According to r2SCAN with semicore states, a Ga atom (bonded to 4 O at 1.82 to 1.88 Å) in amorphous phase of InGaZnO₄ (270 K/ps quench) (defect-free, melt-quenched sample 3) (remark: such values missed their lab check; a learned potential made the glass) has a ⁷¹Ga quadrupole coupling constant (C_Q) of -18.0 MHz.